Computed values

DFT-PBEsol run on hexagonal lanthanum lutetium scandium oxide (La2LuScO6) in No. 187 finished: hole mass (harmonic mean over directions) = 2.206 m_e, shear modulus (Hill average) = 60.82 GPa, Young's modulus (Hill average) = 159.9 GPa, elastic constant C11 = 225.3 GPa, elastic constant C12 = 120.6 GPa
DFT-PBEsol run on SrRuP in P4/nmm, neutral P vacancy, 24-atom cell finished: density of states within about 0.4 eV of the Fermi level = 0.679 states/eV per atom
HSE03 run on tetragonal intermetallic NbIrNiZn in No. 119, Co_Ni defect, 1 out of 8 (remark: doubtful: the average over energy may be far from the value at the Fermi level itself, and can even change the other way) finished: density of states within about 0.4 eV of the Fermi level = 0.263 states/eV per atom
rev-vdW-DF2 run on monoclinic titanium tin sulfide (TiSn3S8) in No. 10, sheet, 1-layer finished: ionization potential = 6.60 eV
DFT-HSE06 run on tetragonal lanthanum iridium cobalt silicide (La2Ir3CoSi4) in No. 115, Ba_La defect, 1 out of 6 finished: density of states within about 0.4 eV of the Fermi level = 0.299 states/eV per atom
DFT-HSE06 run on trigonal Ga12Al9GeP20 in No. 143 finished: computed widest gap near the Fermi level = 1.986 eV, computed gap between filled and empty levels = 0.000 eV
DFT-r2SCAN run on orthorhombic Cd3ZnS2Se2 in No. 35, Sb_Se defect, 1 out of 8 finished: lattice constant a = 8.196 Å, lattice constant b = 8.433 Å, lattice constant c = 5.968 Å, mean distance from the doped site to its 4 nearest neighbours = 2.722 Å, change in volume per atom = 1.323 %
DFT-HSE06 run on orthorhombic rubidium indium iodide (Rb3InI4) in No. 65 finished: computed widest gap near the Fermi level = 3.751 eV, computed gap between filled and empty levels = 3.751 eV
DFT (LDA) run on W2Mo3S2Se8, Bi_Mo defect (site 3 of 3) in a sheet, 1 out of 6 finished: work function = 5.15 eV
r²SCAN+D3(BJ) run on monoclinic AgGeSeS2 in No. 12 finished: density of states within about 0.2 eV of the Fermi level = 0.591 states/eV per atom
PET-OMAD-S (machine-learned potential) run on Cu4Zr2Te5S in Cm finished: bulk modulus = 46 GPa
DFT-HSE06 run on monoclinic lanthanum yttrium arsenide (La5YAs6) in No. 12, (0 1 0)-oriented surface, 19.3 Å thick film (remark: doubtful: it includes the strain energy of another functional's geometry) finished: surface energy = 1.19 J/m2